3C-SiC, migration of the Ar interstitial, q=0 | r2SCAN | migration barrier (in all three dimensions) 1.81 eV